formula, method, remark, result
trigonal TiS2(0001) covered by trigonal CaMg2As2(0001), r²SCAN+rVV10, -, work of separation 0.74 J/m²; shortest distance across 2.48 Å; interface dipole -1.92 eV
rhombohedral La2GeI2(0001) covered by cubic CoSi(111), r²SCAN+rVV10, -, shortest distance across 2.64 Å; interface dipole 0.62 eV
Cu(111)/polar orthorhombic hafnia-structured HfO2(210) interface, r²SCAN+rVV10 with HSE06 band edges, -, electron barrier 2.65 eV
cubic LaH2(110)/tetragonal BaSrTi2O6(100) [perovskite (110)] interface, r²SCAN+rVV10 with HSE06 band edges, this method failed a lab check: a barrier's change between two metals on one substrate, electron barrier 0.03 eV; hole barrier 3.27 eV